DFT results

compound & symmetry & system & method & remark & result \\
\hline
Tl$_3$Cu$_3$Ta$_2$S$_8$ & C2 & - & HSE & relaxed again to a volume 9% larger than its try's & highest Γ-point phonon frequency without LO–TO splitting (HSE06) 438 1/cm; absolute Raman efficiency of the dominant line in the 150 to 450 cm⁻¹ window at the HSE06 level 402.2 10⁻⁹ per cm and steradian; HSE06-calculated total Raman efficiency S$_{tot}$ in the 150–450 cm⁻¹ window without LO lines 1599.2 10⁻⁹ per cm and steradian; HSE06 peak area of the strongest Raman mode in the 150–450 cm⁻¹ region, normalized to the area of the entire spectrum 17 %; position of the strongest Raman peak between 150 and 450 cm⁻¹ (HSE06) 438 1/cm \\
SrAg$_2$GeSe$_4$ & I222 & - & HSE & - & formation energy per atom -0.8 eV/atom \\
CaCuSn & P6$_3$/mmc & - & r²SCAN & - & density ρ 5.46 g/cc; energy above the convex hull of competing phases 57 meV/atom; cohesion energy 3.52 eV/atom; total density of states (TDOS) at E$_F$ 0.49 per eV per atom \\
manganese thiogallate & I-4 & - & r²SCAN, quasi-harmonic to first order & - & r2SCAN-calculated average linear thermal expansivity at T = 300 K 7.1 ppm/°C; linear thermal expansivity α averaged from 300 K to 1000 K using the r2SCAN meta-GGA 7.9 ppm/°C; mode-averaged Grüneisen parameter at 300 K calculated with the r²SCAN functional 0.56; constant-volume thermal pressure coefficient at 300 K from the r2SCAN functional 0.94 MPa/K \\
rhombohedral neodymium oxyfluoride & - & - & rev-vdW-DF2 & 4f moments left out & net magnetization 0.0 Bohr magnetons per atom \\
NaCd$_3$ & Fm-3m & - & r²SCAN+rVV10 & - & compression modulus 42 GPa \\
magnesium aluminum oxide spinel & - & temperature: 300, mass of: Mg, mass: 65.4 & Boltzmann equation in the hybrid HSE06, with Mg's mass set to 65.4 & - & average κ$_L$ at 300 K (HSE06 BTE, one element's mass modified) 30.97 W/m·K; largest principal value of the HSE06 BTE lattice thermal conductivity tensor at 300 K after mass substitution on one element 30.97 W/m·K; lowest directional κ$_L$ at 300 K from the HSE06 phonon Boltzmann transport equation with one element's mass modified 30.97 W/m·K; ratio of maximum to minimum directional lattice thermal conductivity at 300 K from the Boltzmann transport equation with HSE06 and a modified atomic mass for one element 1.00; mean lattice thermal conductivity κ$_l$ at 300 K from HSE06 Boltzmann transport, with all elements monoisotopic and one assigned a different mass 32.40 W/m·K; mean relative phonon linewidth at 300 K (BTE, HSE06, one element's mass changed) 0.83 % \\
CaCu$_2$O$_2$ & P4$_1$2$_1$2 & - & Boltzmann equation in the hybrid HSE06 & - & coherence (tunnelling) conductivity normalised to total κ$_L$ at 300 K (HSE06 + BTE) 6.87 %; ratio of largest to smallest principal lattice thermal conductivity at 300 K from the phonon Boltzmann equation at the HSE06 level 1.19; smallest eigenvalue of the HSE06 κ$_l$ tensor at 300 K 4.19 W/m·K; HSE06 mean relative line width of the phonon modes at 300 K from the Peierls-Boltzmann equation 1.58 %; HSE06-BTE ⟨κ$_l$⟩ at 300 K 4.45 W/m·K \\